compound & case & theory & remark & vertical ionization energy [eV] & adiabatic ionization energy [eV] \\
\hline
gaseous Pt(C2Me2)(CO)2 & name: (2-butyne)dicarbonylplatinum & B2GP-PLYP-D3(BJ)//ωB97X-D3(BJ) & not checked against measurements & 8.38 & 8.13 \\